Simulation summary

We ran r2SCAN meta-GGA on an O atom (bonded to 2 Ga and 1 Zn; 3.19 Å from the defect) at an O vacancy (charge 0; the missing O was bonded to 1 In, 1 Ga and 2 Zn; nearest metals Ga at 1.6 Å, Zn at 1.9 Å, Zn at 2.5 Å, In at 2.5 Å and Ga at 3.5 Å) in amorphous InGaZnO4 cooled from the melt at 3 K/ps (remark: not checked against measurements; a learned potential made the glass; with the core hole its sign may differ) and found that its O 1s BE shift (initial state only) vs. mean O BE of the defect-free film is -0.42 eV and its ΔEB(O 1s, initial state) with respect to the same site in the defect-free cell is -0.27 eV. When an O atom (bonded to 1 In, 1 Ga and 1 Zn at 1.84 to 2.15 Å) in amorphous In-Ga-Zn-O (In:Ga:Zn = 4:1:1) (defect-free, melt-quenched sample 4) is calculated with r2SCAN meta-GGA (remark: such values missed their lab check; a learned potential made the glass), the ¹⁷O quadrupole coupling constant (C_Q) is 6.25 MHz and the quadrupole asymmetry parameter η is 0.47. We ran r2SCAN+rVV10 on a lone zinc adatom on the bare (-111) facet of monoclinic-phase ZrO2 (remark: this method missed its lab check on barriers) and found that its hopping diffusion barrier E_hop along the lowest-barrier direction is 0.264 eV and its second-lowest directional hopping barrier for surface diffusion is 0.290 eV. When the reaction CBr4(g) → CBr3* + Br* (dissociative adsorption) at the two atoms of one dimer (bare As and bare As) on clean GaAs(001)-c(4×4)β (the dimer is the middle one of its block, 1.28 nm² cell) is calculated with r2SCAN+rVV10 (remark: not checked against measurements), the product energy referenced to the separated reactants is -0.43 eV.